First-principles data

Calculations on Be4IrGa (F-43m) with PBEsol (remark: doubtful: the gap is so narrow that the bands may be inverted) yield a mean electron effective mass of 0.13 electron masses.

Calculations on Sc2B2AlN5 (R3m) with r2SCAN yield a mean electron effective mass of 0.46 electron masses.

Calculations on ordered NaIn0.5Al0.5Se0.5S1.5 (P1) with TASK yield a mean electron effective mass of 0.61 electron masses.

Calculations on PbSrAg4O4 (C2) with r2SCAN (remark: doubtful) yield a mean electron effective mass of 0.71 electron masses.

With MS-B86bl, we obtain for SnPb2F8 (C2/m) a mean electron effective mass of 0.94 electron masses.

With r2SCAN, we obtain for Sn2Pb3Se2Te3 (R3m) a mean electron effective mass of 0.14 electron masses.

With N12, we obtain for ordered PbZnSe0.5S0.5Te (Pm) a mean electron effective mass of 0.20 electron masses.

Calculations on BeZn4SSe4 (R3m) with r2SCAN yield a mean electron effective mass of 0.16 electron masses.

With PBEsol, we obtain for ordered In0.5Ga1.5S2Te (Cm) (remark: doubtful) a mean electron effective mass of 0.23 electron masses.

With r2SCAN+D3(BJ), we obtain for Ta2CaSr2BaO9 (P-3m1) a mean electron effective mass of 0.64 electron masses.

Calculations on OsLiCsO4 (I-4) with r2SCAN+D3(BJ) (remark: doubtful) yield a mean electron effective mass of 8.09 electron masses.

Calculations on MgCdHgS3 (P-4m2) with r2SCAN yield a mean electron effective mass of 0.18 electron masses.

Calculations on ZnPb3S3Te (Pm) with HSE06 yield a mean electron effective mass of 0.60 electron masses.

Calculations on K2HgBr2Cl2 (C2/m) with r2SCAN yield a mean electron effective mass of 0.43 electron masses.

With LDA, we obtain for AuKRbP (P21/m) a mean electron effective mass of 0.24 electron masses.

Calculations on ordered K0.25Rb0.75SrAs (I4mm) with PBEsol yield a mean electron effective mass of 0.22 electron masses.